We ran r²SCAN on a Zn atom (bonded to 4 O; 3.63 Å from the defect) at an O vacancy (charge 0; the missing O was bonded to 1 Ga and 3 Zn; nearest metals Zn at 1.6 Å, Ga at 1.6 Å, Zn at 1.8 Å, Ga at 3.0 Å and Zn at 3.0 Å) in amorphous Ga-Zn oxide (Ga:Zn = 1:1) (remark: not checked against measurements; a learned potential made the glass; with the core hole its sign may differ) and found that its initial-state Zn 1s core-level binding energy shift relative to the Zn average in the defect-free film is -0.07 eV and its Zn 1s binding energy shift in the initial-state approximation, relative to the same atom without the defect is -0.02 eV.
When a Zn atom (bonded to 4 O; 3.11 Å from the defect) at interstitial H (charge -1; as H on metal; nearest metals In at 1.9 Å, In at 2.0 Å, Zn at 2.8 Å, In at 2.9 Å and Zn at 3.1 Å) in amorphous In-Zn-O with In:Zn = 1:2 is calculated with r²SCAN (remark: not checked against measurements; a learned potential made the glass; usually not the lowest form at this charge; without the cell's charged background, about 0.2 eV higher per unit of positive charge; with the core hole its sign may differ), the initial-state Zn 1s core-level binding energy shift relative to the Zn average in the defect-free film is -0.15 eV and the Zn 1s binding energy shift in the initial-state approximation, relative to the same atom without the defect is 0.05 eV.
We ran r²SCAN on a Zn atom (bonded to 4 O; 2.75 Å from the defect) at interstitial H (charge -1; as a hydroxyl; nearest metals Ga at 2.6 Å, In at 2.7 Å, In at 2.7 Å, Zn at 2.8 Å and Zn at 2.8 Å) in amorphous In-Ga-Zn oxide (In:Ga:Zn = 3:1:2) (remark: not checked against measurements; a learned potential made the glass; metals trap two of the electrons, and in HSE06 such forms are almost never as stable as charge +1; includes a lasting rearrangement of the glass; without the cell's charged background, about 0.2 eV higher per unit of positive charge; with the core hole its sign may differ) and found that its initial-state Zn 1s core-level binding energy shift relative to the Zn average in the defect-free film is 0.24 eV and its Zn 1s binding energy shift in the initial-state approximation, relative to the same atom without the defect is 0.22 eV.
We ran r²SCAN on a Zn atom (bonded to 4 O; 3.45 Å from the defect) at an O vacancy (charge 0; the missing O was bonded to 2 In and 1 Zn; nearest metals Zn at 1.2 Å, In at 1.9 Å, In at 2.1 Å, Zn at 3.2 Å and Zn at 3.4 Å) in amorphous In-Zn-O with In:Zn = 1:3 (remark: not checked against measurements; a learned potential made the glass; with the core hole its sign may differ) and found that its initial-state Zn 1s core-level binding energy shift relative to the Zn average in the defect-free film is -0.12 eV and its Zn 1s binding energy shift in the initial-state approximation, relative to the same atom without the defect is 0.02 eV.
We ran r²SCAN on a Zn atom (bonded to 4 O; 3.31 Å from the defect) at interstitial H (charge -1; as H on metal; nearest metals Zn at 1.7 Å, In at 1.9 Å, Zn at 2.2 Å, Zn at 3.3 Å and Zn at 3.3 Å) in a-InGaZnO (In:Ga:Zn = 5:1:6) (remark: not checked against measurements; a learned potential made the glass; usually not the lowest form at this charge; without the cell's charged background, about 0.2 eV higher per unit of positive charge; with the core hole its sign may differ) and found that its initial-state Zn 1s core-level binding energy shift relative to the Zn average in the defect-free film is 0.41 eV and its Zn 1s binding energy shift in the initial-state approximation, relative to the same atom without the defect is -0.02 eV.
When a Zn atom (bonded to 3 O; 2.43 Å from the defect) at two interstitial H from a split H2 (charge 0; as one H on metal and a hydroxyl; the metals nearest to either H are In at 1.7 Å, Zn at 2.4 Å, Zn at 2.4 Å, In at 2.8 Å and Zn at 3.4 Å) in low-density a-InGaZnO4 (ρ = 4.75 g/cm³) is calculated with r²SCAN (remark: not checked against measurements; a learned potential made the glass; the structure isn't a minimum in HSE06; with the core hole its sign may differ), the initial-state Zn 1s core-level binding energy shift relative to the Zn average in the defect-free film is 1.11 eV and the Zn 1s binding energy shift in the initial-state approximation, relative to the same atom without the defect is 0.76 eV.
We ran r²SCAN on a Zn atom (bonded to 5 O; 3.82 Å from the defect) at an O vacancy holding one H (charge -1; as H on metal; the missing O was bonded to 2 Ga and 1 Zn; nearest metals Ga at 1.5 Å, Ga at 1.6 Å, Zn at 2.0 Å, Ga at 3.5 Å and Zn at 3.5 Å) in a-InGaZnO (In:Ga:Zn = 1:3:2) (remark: not checked against measurements; a learned potential made the glass; metals trap two of the electrons, and in HSE06 such forms are almost never as stable as charge +1; without the cell's charged background, about 0.2 eV higher per unit of positive charge; with the core hole its sign may differ) and found that its initial-state Zn 1s core-level binding energy shift relative to the Zn average in the defect-free film is -0.35 eV and its Zn 1s binding energy shift in the initial-state approximation, relative to the same atom without the defect is -0.04 eV.
When a Zn atom (bonded to 4 O; 3.52 Å from the defect) at an O vacancy holding one H (charge +1; as H on metal; the missing O was bonded to 4 In; nearest metals In at 2.1 Å, In at 2.2 Å, In at 2.4 Å, In at 2.8 Å and Zn at 3.7 Å) in amorphous In-Zn-O with In:Zn = 2:1 is calculated with r²SCAN (remark: not checked against measurements; a learned potential made the glass; the structure isn't a minimum in HSE06; without the cell's charged background, about 0.2 eV higher per unit of positive charge; with the core hole its sign may differ), the initial-state Zn 1s core-level binding energy shift relative to the Zn average in the defect-free film is 0.12 eV and the Zn 1s binding energy shift in the initial-state approximation, relative to the same atom without the defect is -0.06 eV.